Compound; Symmetry; Case; Theory; Remark; Result
CuAu-ordered GaAlAs2; -; W substituting for Al, ordered alloy, elemental reference states for all atomic chemical potentials; rev-vdW-DF2 with HSE06 band edges; not checked against measurements; "formation energy with the Fermi level at midgap 3.95 eV; favoured charge state with the Fermi energy at the middle of the band gap 1 e"
beta-MoSi2; P6222; interstitial Ti, with the pure elements as reservoirs; rev-vdW-DF2 with HSE06 band edges; "an unsure finite-size correction; a lower state may be missing; not checked against measurements"; "formation energy with the Fermi level at midgap 6.94 eV; favoured charge state with the Fermi energy at the middle of the band gap 0.00 e"
tetragonal barium titanate; P4mm, no. 99; F interstitial defect, using elemental reference phases for the atomic chemical potentials; hybrid DFT (HSE06); "the perfect host is probably unstable at 0 K; a lower state may be missing; not checked against measurements"; "formation energy with the Fermi level at midgap -0.61 eV; favoured charge state with the Fermi energy at the middle of the band gap 1 e; E_form at the VBM (q = +1) -2.29 eV; E_form at the VBM (q = -1) 2.35 eV"
Ta3N5; Cmcm; B on N's site, on the 4c site with 4 Ta neighbours at a mean 2.14 Å, with the pure elements as reservoirs; rev-vdW-DF2 with HSE06 band edges; "a lower state may be missing; an unsure finite-size correction; not checked against measurements"; "formation energy with the Fermi level at midgap 0.67 eV; favoured charge state with the Fermi energy at the middle of the band gap 6 e"